First-principles data

monoclinic HfO2 (P21/c), yttrium–copper defect pair (Y(Hf)–Cu(i)), defect charge of 0 | DFT-r2SCAN (remark: such values missed their lab check) | initial-state shift in O 1s core-electron binding energy (ΔCEBE) from its perfect-crystal value, for a single atom 3.2 Å from the defect center: 0.62 eV | oxygen 1s initial-state core-level shift (CLS) in binding energy with respect to the pristine crystal, for the one atom with the lower value among 2 inequivalent types 3.3 Å from the center of the defect: -0.18 eV | initial-state O 1s core-level shift (CLS, binding-energy scale) from pristine bulk for one atom in the shell 3.3 Å from the defect center, higher in value of the shell's 2 site classes: 0.10 eV | oxygen 1s initial-state core-level shift (CLS) in binding energy with respect to the pristine crystal, for the one atom with the lower value among 2 inequivalent types 3.7 Å from the center of the defect: -0.23 eV | initial-state O 1s core-level shift (CLS, binding-energy scale) from pristine bulk for one atom in the shell 3.7 Å from the defect center, higher in value of the shell's 2 site classes: 0.05 eV
α-Al2O3, gallium–germanium defect pair (Ga(Al)–Ge(Al)), defect charge of +1 | DFT-r2SCAN (remark: such values missed their lab check) | initial-state E_B(defective) − E_B(pristine) for O 1s, averaged over 3 atoms 1.5 Å from the defect center: 1.01 eV | initial-state E_B(defective) − E_B(pristine) for O 1s, averaged over 3 atoms 2.7 Å from the defect center: 0.69 eV | initial-state E_B(defective) − E_B(pristine) for O 1s, averaged over 3 atoms 2.8 Å from the defect center: 1.12 eV
hafnium zirconium oxide HfZrO4 (Pc), nitrogen–yttrium defect pair (N(O)–Y(Hf)), ferroelectric orthorhombic phase with alternating (001) planes of Hf and Zr, q = +2, at the O site neighboring 2 Zr at 2.04–2.16 Å and 1 Hf at 2.13 Å | DFT-r2SCAN (remark: such values missed their lab check) | oxygen 1s initial-state core-level shift (CLS) in binding energy with respect to the pristine crystal, for the one atom with the lower value among 2 inequivalent types 2.3 Å from the center of the defect: 0.42 eV | initial-state O 1s core-level shift (CLS, binding-energy scale) from pristine bulk for one atom in the shell 2.3 Å from the defect center, higher in value of the shell's 2 site classes: 2.70 eV | initial-state shift in O 1s core-electron binding energy (ΔCEBE) from its perfect-crystal value, for a single atom 2.5 Å from the defect center: 0.07 eV | initial-state shift in O 1s core-electron binding energy (ΔCEBE) from its perfect-crystal value, for a single atom 2.6 Å from the defect center: 0.58 eV | initial-state shift in O 1s core-electron binding energy (ΔCEBE) from its perfect-crystal value, for a single atom 2.7 Å from the defect center: 0.03 eV | initial-state shift in O 1s core-electron binding energy (ΔCEBE) from its perfect-crystal value, for a single atom 2.8 Å from the defect center: 2.62 eV
hexagonal La2O3 (P-3m1), Bi on La's site, charge -2 | DFT-r2SCAN (remark: such values missed their lab check; metastable, as the same atoms form a lower defect) | initial-state E_B(defective) − E_B(pristine) for O 1s, averaged over 2 atoms 2.3 Å from the defect center: -0.08 eV | oxygen 1s initial-state core-level shift (CLS) in binding energy with respect to the pristine crystal, for the one atom with the lower value among 2 inequivalent types 2.5 Å from the center of the defect: -0.08 eV | initial-state O 1s core-level shift (CLS, binding-energy scale) from pristine bulk for one atom in the shell 2.5 Å from the defect center, higher in value of the shell's 2 site classes: 0.23 eV | initial-state shift in O 1s core-electron binding energy (ΔCEBE) from its perfect-crystal value, for a single atom 3.4 Å from the defect center: -0.59 eV | initial-state E_B(defective) − E_B(pristine) for O 1s, averaged over 2 atoms 3.7 Å from the defect center: -0.47 eV | initial-state E_B(defective) − E_B(pristine) for O 1s, averaged over 2 atoms 3.9 Å from the defect center: -0.15 eV